Calculated properties

[rev-vdW-DF2] CH2CCHC–NiSi(010) adsorption system (nickel/silicon surface termination, Miller indices in the b < a < c setting) (remark: this method missed its lab check): formation energy (against CH4(g) and H2(g)) = 4.19 eV
[RPBE] calcium monosilicide (Cmcm), single Ca self-diffusion hop by the vacancy mechanism, d = 3.55 Å, Δ(x, y, z) = (0, 0.28, -0.5) in fractional coordinates (remark: not checked against measurements): energy barrier = 1.11 eV
[HSE06 on r2SCAN geometries] amorphous In-Ga-Zn oxide (In:Ga:Zn = 4:2:3), In atom (bonded to 6 O at 2.10 to 2.32 Å) (the lower in coupling of 2 such), defect-free, quenched sample 5 (remark: such values missed their lab check, which had only other elements; a learned potential made the glass): quadrupole coupling C_Q of ¹¹⁵In = -205 MHz
[r2SCAN+rVV10] antipolar Pbca-ZrO2 with 3.12% of the host cations replaced by calcium and 1.56% of the oxygen sites left vacant to compensate, on a (001) polar-phase template at -2% epitaxial strain, in its own energetically favored orientation, one Zr31CaO63 quasirandom configuration: effective coordination number of Ca = 6.0, mean bond length of Ca = 2.307 Å, effective coordination number of Zr = 6.7, mean bond length of Zr = 2.145 Å, effective coordination number of O = 3.4, mean bond length of O = 2.145 Å
[ωB97M-V//r2SCAN+rVV10 with a CCSD(T) cluster correction] hydroxylated α-cristobalite SiO2(101) with 4.9 single silanols per nm², reaction OH* + MeSO3H → O3SMe* + H2O (surface group's replacement), 1.63 nm² supercell (remark: not checked against measurements): adsorption energy before reaction (negative if bound) = -0.99 eV, reaction energy (from the separated reactants to the separated products) = -0.33 eV, reaction energy (from the separated reactants to the adsorbed products, before desorption) = -0.84 eV, desorption energy of the gaseous product = 0.51 eV
[HISS] dangling bond on a Si atom back-bonded to three Si, near the interface between SiO2 and Si-strained Si0.75Ge0.25(001), 0.8 Å into the Si0.75Ge0.25 from interface 2, total charge 0, reaction: Si-F + H2O → Si-OH + HF (remark: one path at one site in one model; may include a change elsewhere in the stack; not checked against measurements): energy of the initial state relative to the neutral passivated site alone and H2O in the gas = 0.66 eV, energy of the transition state relative to the neutral passivated site alone and H2O in the gas = 1.38 eV, energy of the final state relative to the neutral passivated site alone and H2O in the gas = 0.97 eV
[DFT (r2SCAN)] amorphous ternary oxide containing gallium and zinc in a mole ratio of 1 to 1, Zn atom (neighbours O at 1.88, 1.94, 1.99 and 2.17 Å; nearest metal Zn at 2.91 Å; 2.65 Å from the defect) at an O vacancy (charge +2; the missing O was bonded to 2 Ga and 1 Zn; nearest metals Zn at 2.7 Å, Ga at 2.7 Å, Ga at 3.1 Å, Zn at 3.7 Å and Ga at 3.8 Å) (remark: not checked against measurements; a learned potential made the glass; without the cell's charged background, about 0.2 eV higher per unit of positive charge; with the core hole its sign may differ): initial-state Zn 1s binding-energy shift (relative to its element's mean in the defect-free film) = 0.23 eV, initial-state Zn 1s binding-energy shift (relative to the same atom without the defect) = 0.42 eV
[DFT-PBEsol] hydroxylated α-Al2O3(0001) slab bearing 15.3 bridging OH per square nanometer of surface, band of the Al-O stretch of OH bonded to two Al and Hf (mixed with the skeletal bend at Al bonded to six O; the higher in wavenumber of 2 such; one mode per cell) at the reacting site after the step O-H* + O-HfCl3* → (O)2HfCl2* + HCl (earlier: HfCl4 binds at O-H and loses Cl as HCl), 1.4 nm² surface cell (remark: the product may have lower forms): mean length of the stretching bonds = 1.822 Å
[DFT-PBEsol] wurtzite GaN co-doped with Zn (12.5% of cation sites) and Mo (4.17% of cation sites), zero stress, one Ga40Zn6Mo2N48 SQS supercell, best unconstrained minimum-energy path found for switching 48 f.u. (remark: not checked against measurements): switching barrier = 95.2 meV per formula unit
[r2SCAN with semicore states] amorphous In-Ga-Zn oxide (In:Ga:Zn = 2:3:1), O atom (bonded to 3 In and 1 Ga at 1.94 to 2.33 Å), defect-free, quenched sample 2 (remark: such values missed their lab check; a learned potential made the glass; the sign means little, as η is near 1): quadrupole coupling C_Q of ¹⁷O = -2.12 MHz
[ωB97M-V//ωB97X-D3(BJ)] the gas-phase dissociation HfO(OH)⁺ → HfO + OH⁺ (remark: not checked against measurements): dissociation energy at 0 K = 10.35 eV
[rev-vdW-DF2] reaction Ir(C2H4)(Cp)* → Ir(C2H4)* + (Cp)* on Ir(111) (remark: this method puts whole depositions too far uphill): reaction energy (each species adsorbed separately) = -0.39 eV
[HSE06 ΔSCF on r2SCAN+rVV10 geometries] pristine p(2×2)-reconstructed Si(100) with buckled dimers, surface Si atom (bonded to 3 Si, and to C of the adsorbate; 0.2 Å below the adsorbate-free surface's top heavy atom) beside reacted ZnMe2 (split into CH3Zn (on Si) and CH3 (on Si)), θ = 0.85 nm⁻² (remark: its lab check passed, but had no case like this; other products may be lower): core-level Si 2p3/2 binding energy (from the vacuum level of the adsorbate-free surface, calibrated to one measured line) = 104.69 eV, core-level Si 2p3/2 binding-energy shift (relative to the substrate's own line) = 0.40 eV
[r2SCAN molecular dynamics] initially bare TiN(100), then modified (added F: 16.8 per nm²), recoil ejection of F from the surface, kick along the outward normal to the F atom, which has 1 F-Ti bond to the surface and is outermost, 0.71 nm² cell at 0 K (remark: not checked against measurements; the fragment may still share charge with the slab where its flight was stopped): threshold recoil energy = 5.81 eV, ratio of the threshold recoil energy to the frozen-atom removal energy = 1.04
[r2SCAN+rVV10] V_O + V_O (adjacent, same plane) in freestanding 1L SnO (remark: not checked against measurements): binding energy (positive if they attract) (between neutral defects) = 0.58 eV
[DFT (r2SCAN)] a-InGaZnO4 at a low density of 4.75 g/cm³, O atom (bonded to 2 In and 1 Zn; 3.24 Å from the defect) at interstitial H (charge -1; as H on metal; nearest metals Ga at 1.6 Å, In at 2.2 Å, Zn at 3.5 Å, Zn at 3.8 Å and In at 4.0 Å) (remark: such values missed their lab check; a learned potential made the glass; usually not the lowest form at this charge): quadrupole coupling C_Q of ¹⁷O = 4.14 MHz, field-gradient asymmetry η = 0.51